First-principles data

When substitutional lutetium on the palladium site (Lu_Pd) in B2 PdCu in Pm-3m, No. 221 (1 out of 16) is calculated with r²SCAN, the substitution energy E_sub is -1.90 eV.
We ran PET-OMat-S (machine-learned potential) on substitutional germanium on the cadmium site (Ge_Cd) in dicadmium stannate (Cd2SnO4) in Pbam, No. 55 (1 out of 8) and found that its substitution energy E_sub is 0.59 eV.
When substitutional tungsten on the silicon site (W_Si) in tantalum disilicide (TaSi2) in P3212, No. 153 (1 out of 18) is calculated with r²SCAN, the substitution energy E_sub is 2.52 eV.
When substitutional sulfur on the selenium site (S_Se) in ordered YTe0.5Se0.5 in P63/mmc, No. 194 (1 out of 8) is calculated with HSE, the substitution energy E_sub is -0.47 eV.
When substitutional palladium on the platinum site (Pd_Pt) in SrPtAl6 in P4/mmm, No. 123 (1 out of 4) is calculated with SG4, the substitution energy E_sub is 0.70 eV.
When substitutional lanthanum on the uranium site (La_U) (next to 2 Fe and 12 Si) in U3Fe2Si7 in P2/m, No. 10 (1 out of 6) is calculated with r²SCAN (remark: doubtful: it includes the strain energy of another functional's geometry), the substitution energy E_sub is 0.87 eV.
We ran GGA-PBEsol on substitutional silicon on the gallium site (Si_Ga) (site 2 of 4) in Ga4Al2P3Sb3 in P3m1, No. 156 (1 out of 12) (remark: doubtful) and found that its substitution energy E_sub is 0.87 eV.
When substitutional vanadium on the titanium site in TiIr2Ga in P4/mmm, No. 123 (1 out of 8) is calculated with GGA-PBEsol, the substitution energy E_sub is 1.60 eV.